Computed values

(100) La2Ir2Ni surface (space group Immm), slab thickness = 8.5 Å by r²SCAN → surface energy 1.30 J/m2